Simulation summary

With LDA, we obtain for Ti2B (R-3m) (remark: without LO-TO splitting) a highest phonon wavenumber at q = 0 (without LO–TO splitting) of 562 1/cm.